Relaxed structures from a DFT study of Rh on Ti's site in TiO2 (P42/mnm)

They can include metastable forms, forms that only their symmetry keeps from distorting, and reference structures, such as a clean host or a free molecule. Many lattices were held, and may come from another functional. Learned potentials proposed many of the starting structures, and made any amorphous part.

A supercell with the defect (96 O, 1 Rh and 47 Ti atoms, charge -1), relaxed in r2SCAN:
144
Lattice="0 9.1924 8.8595 9.1924 0 -8.8595 0 9.1924 -8.8595" pbc="T T T"
Ti 9.191 9.194 -17.707
O 7.788 7.788 -14.764
Ti 9.188 9.189 -14.773
O 8.294 5.494 -13.288
O 5.494 8.294 -13.288
O 8.281 10.083 -13.28
Ti 6.904 11.485 -13.29
Ti 9.189 4.596 -11.809
O 7.793 7.792 -11.809
Ti 4.6 9.188 -11.806
O 5.991 10.595 -11.811
O 7.798 12.386 -11.816
Ti 9.189 13.792 -11.821
O 8.293 5.496 -10.341
Ti 6.897 6.892 -10.339
O 5.496 8.292 -10.34
O 3.7 10.089 -10.336
O 8.292 10.091 -10.333
Ti 6.887 11.492 -10.337
O 5.508 12.897 -10.346
O 8.294 14.687 -10.338
O 7.79 3.194 -8.863
O 5.995 5.995 -8.857
O 3.192 7.79 -8.862
O 7.794 7.794 -8.857
Ti 4.588 9.194 -8.853
O 5.999 10.595 -8.863
O 7.793 12.392 -8.858
Ti 9.189 13.782 -8.863
Ti 4.602 13.794 -8.848
O 8.293 0.898 -7.383
Ti 6.885 2.312 -7.383
O 5.498 3.697 -7.383
O 3.695 5.498 -7.383
O 8.296 5.494 -7.384
Ti 2.3 6.88 -7.382
Ti 6.894 6.896 -7.383
O 0.897 8.293 -7.383
O 5.493 8.296 -7.383
O 3.713 10.076 -7.385
O 8.291 10.092 -7.383
Rh 2.298 11.491 -7.384
Ti 6.899 11.48 -7.383
O 5.495 12.89 -7.382
O 8.294 14.687 -7.384
Ti 6.894 16.085 -7.381
O 5.995 1.397 -5.908
O 3.199 3.199 -5.91
O 7.79 3.194 -5.904
Ti 4.592 4.595 -5.897
O 1.396 5.995 -5.908
O 5.994 5.995 -5.91
O 3.192 7.79 -5.904
O 7.794 7.794 -5.909
Ti 4.578 9.197 -5.91
O 1.364 10.556 -5.852
O 5.998 10.596 -5.904
O 7.793 12.391 -5.908
Ti 4.591 13.785 -5.912
Ti 9.189 13.783 -5.906
O 5.999 15.191 -5.905
O 3.229 12.422 -5.85
Ti 2.288 11.489 -4.485
O 3.7 0.898 -4.432
Ti 2.302 2.3 -4.404
O 0.898 3.699 -4.432
O 5.497 3.698 -4.433
O 3.698 5.497 -4.433
O 8.293 5.496 -4.426
Ti 2.291 6.897 -4.427
Ti 6.894 6.898 -4.427
O 0.89 8.28 -4.42
O 5.495 8.293 -4.426
O 3.698 10.089 -4.431
O 8.291 10.091 -4.433
Ti 6.884 11.491 -4.431
O 0.896 12.892 -4.431
O 5.507 12.897 -4.42
O 3.705 14.7 -4.42
Ti 2.301 16.083 -4.428
Ti 6.889 16.082 -4.429
O 3.2 3.2 -2.962
Ti 4.595 4.589 -2.95
O 1.403 5.991 -2.951
O 5.996 5.996 -2.958
O 3.194 7.798 -2.957
O 7.793 7.793 -2.958
Ti 0.006 9.194 -2.952
Ti 4.599 9.192 -2.959
O 5.99 10.595 -2.956
O 7.798 12.386 -2.951
Ti 4.584 13.778 -2.954
O 1.403 15.183 -2.956
O 3.193 16.991 -2.951
O 1.397 10.59 -2.945
O 3.199 12.392 -2.943
O 5.996 15.188 -2.949
O 0.898 3.7 -1.477
O 3.706 5.508 -1.486
Ti 2.309 6.887 -1.476
Ti 6.899 6.898 -1.479
O 0.9 8.292 -1.473
O 5.495 8.295 -1.479
O 3.699 10.09 -1.475
O 8.281 10.084 -1.487
Ti 2.298 11.49 -1.499
Ti 6.903 11.49 -1.476
O 0.897 12.891 -1.475
O 5.498 12.89 -1.473
O 3.697 14.69 -1.473
Ti 2.291 16.094 -1.474
O 0.891 17.474 -1.487
Ti 2.305 2.299 -1.417
O 1.365 1.366 -0.058
O 3.232 3.233 -0.056
Ti 0.016 4.591 0.002
O 1.404 5.999 -0.003
O 6 6 -0.003
O 3.2 7.794 0.001
O 7.789 7.789 -0.002
Ti 0.006 9.197 -0.006
Ti 4.6 9.197 -0.002
O 1.398 10.59 0.004
O 5.996 10.59 0.001
O 3.199 12.391 0.004
Ti 4.591 13.785 -0.007
O 1.397 15.188 0.001
O 0.883 3.714 1.476
O 3.699 5.496 1.477
Ti 2.295 6.908 1.478
O 0.901 8.291 1.477
O 5.495 8.294 1.476
O 3.699 10.091 1.476
Ti 2.298 11.491 1.478
O 0.898 12.891 1.476
Ti 0.006 4.596 2.944
O 1.398 10.59 2.95
O 1.404 5.999 2.955
O 3.2 7.794 2.952
Ti 0.005 9.2 2.961
Ti 4.597 9.197 2.955
O 0.899 8.292 4.426
Ti 0.013 9.206 5.91
O 1.397 10.59 5.896
